GGA-PBEsol run on Ga3AsSb2 in I-4m2, -2.4% uniaxial strain along [001] (remark: doubtful: differences from other cells or methods may come from unequal k-meshes, smearings or other settings; without LO-TO splitting) finished: highest Γ-point phonon frequency = 239 1/cm
GGA-PBEsol run on Ga4N2PAs in Pm finished: ΔE_f = -0.17 eV per atom
GGA-PBEsol run on TaTiSi2 in Pmmm, on the lattice of ZrTiSi2 finished: density of states within about 0.2 eV of the Fermi energy = 0.651 states/eV per atom, average band velocity magnitude at E_F = 4.665 10⁵ m/s
PBE+D3(BJ) run on Al2SeS in P-6m2, -3.6% biaxial strain in the (0001) plane, other dimensions held finished: lowest zone-center optical phonon frequency (negative if imaginary) = 30.38 1/cm, mean clamped-ion dielectric constant = 6.996
PET-OMAD-S (machine-learned potential) run on wurtzite HgTe in P63mc finished: isotropic shear modulus μ (Hill approximation) = 10.02 GPa, E_VRH = 27.62 GPa, elastic modulus C11 = 51.76 GPa, elastic modulus C12 = 35.83 GPa, elastic modulus C13 = 25.34 GPa, elastic modulus C33 = 63.81 GPa; vs expt.: HgTe (F-43m): shear modulus = 14.6 GPa (290 K, Hill average from single-crystal stiffnesses), Young's modulus = 39.4 GPa (290 K, Hill average from single-crystal stiffnesses)
HSE06@PBE run on Cs3As5O9 in P31m finished: theoretical min. direct gap = 4.346 eV
PBE0 run on Hf2ZrSe6 in P-3m1, +2.4% biaxial strain in the (0001) plane, other dimensions held finished: theoretical E_g = 1.63 eV
GGA-PBEsol run on Cr2AgTe4 in Fd-3m, +0.5% biaxial strain in the (001) plane finished: mass density = 6.667 g/cm3, avg. NN distance r_NN = 2.686 Å, shortest Te–X distance (X in the first shell) = 2.686 Å, d_max from Te to its first coordination shell = 2.692 Å, strain along the (001) plane normal = -0.656 %